* dichloro(tetramethylethylenediamine)cobalt adsorbed on bare Cu(111), coverage 1.14 per nm², intact: r2SCAN+rVV10 (remark: partly dissociated, with a bond stretched by over 18%; at best metastable, as a reacted form is lower in r2SCAN+rVV10) net Bader charge on the adsorbate -0.37 e, work function change on adsorption -1.78 eV, magnitude of the adsorbate's Hirshfeld spin moment 2.39 μB
* CCHCHCHCCHCHC on the (111) surface of rhodium: rev-vdW-DF2 net Bader charge on the adsorbate -0.84 e, work function change on adsorption (one adsorbate per 1.01 nm²) -0.94 eV, highest harmonic wavenumber of the adsorbate 3073 cm-1
* SiH2(NMe2)2 adsorbed on hydroxylated monoclinic HfO2(-111), with 2.3 terminal OH and 2.3 bridging OH per nm², coverage 0.76 per nm², intact: r2SCAN+rVV10 (remark: a bond of the surface opens) net Bader charge on the adsorbate 0.22 e, vacuum level shift on adsorption -0.31 eV
* CH2C(CH)CH2 adsorbed on Ru(0001): rev-vdW-DF2 net Bader charge on the adsorbate -0.62 e, work function change on adsorption (one adsorbate per 1.02 nm²) -0.56 eV, highest harmonic wavenumber of the adsorbate 3088 cm-1